Benchmark for PbZrF6 (Cmme)

Density. Calculations give 5.99 g/cm³ with PBE0, 5.82 g/cm³ with PBE, 6.07 g/cm³ with r2SCAN, 6.19 g/cm³ with r2SCAN+rVV10 and 5.978 g/cm³ with HSE06. Measurements give 5.9 g/cm³.